Calculated properties

RuH(PF2)2 adsorbed on Ru(0001) / rev-vdW-DF2 (remark: this method missed its lab check; some starts fell apart, so it may be short-lived) / formation energy (reference phases: Ru(s), HF(g), PH3(g), H2(g)) -4.87 eV